Calculated properties

formula & system & method & remark & gallium-71 quadrupolar coupling C_Q [MHz] \\
\hline
amorphous InGaZnO4 (cooled at 270 K/ps) & Ga atom (bonded to 4 O; 2.97 Å from the defect) at interstitial H (charge -1; as H on metal; nearest metals Ga at 1.6 Å, Ga at 2.3 Å, In at 2.5 Å, Ga at 3.0 Å and Ga at 3.2 Å) & LAK on r2SCAN geometries & such values missed their lab check; a learned potential made the glass; usually not the lowest form at this charge & 12.0 \\